Simulation summary

* Ti$_2$RhCu$_2$Ge$_2$Si$_2$ in P4/mmm, tetragonal: r2SCAN density 6.79 g/cc, energy relative to the most stable decomposition products 310 meV per atom, cohesion energy 4.64 eV per atom, electronic DOS g(E$_F$) 0.48 per eV per atom